{"compound": "tin ditelluride (SnTe2)", "space_group": "Pa-3, No. 205", "method": "SG4", "calculated band gap [eV]": 0.0}
{"compound": "InAl2C", "space_group": "P63/mmc, No. 194", "system": "at a pressure of 2 GPa", "method": "DFT-HSE06", "calculated band gap [eV]": 0.0}
{"compound": "magnesium hexafluorozirconate (MgZrF6)", "space_group": "P4/mmm, No. 123", "system": "+2.4% (001) biaxial strain, out-of-plane dimension fixed", "method": "DFT-HSE06", "calculated band gap [eV]": 1.8}
{"compound": "ordered Ba0.25Sr0.75O2", "space_group": "Fmmm, No. 69", "system": "under uniaxial strain of -3% in the [001] direction", "method": "GW (G₀W₀@r2SCAN)", "calculated band gap [eV]": 5.1}
{"compound": "Ti3Nb2Cr2", "space_group": "C2/m, No. 12", "method": "optB88-vdW", "calculated band gap [eV]": 0.0}
{"compound": "ordered In0.25Al0.75N", "space_group": "Pm, No. 6", "system": "+3% (001) biaxial strain, out-of-plane dimension fixed", "method": "HSE06@PBE", "calculated band gap [eV]": 3.0}
{"compound": "C3H5NS2", "space_group": "P-1", "system": "at 1.5 GPa", "method": "rev-vdW-DF2", "calculated band gap [eV]": 2.6}
{"compound": "Nb9AsO25", "space_group": "P4/n, No. 85", "method": "DFT-HSE06", "calculated band gap [eV]": 3.8}